Within Meep, on r²SCAN with the gap of HSE06, rutile titanium(IV) oxide is found to have an efficiency of a flat lens's zone at 532 nm of 65 %.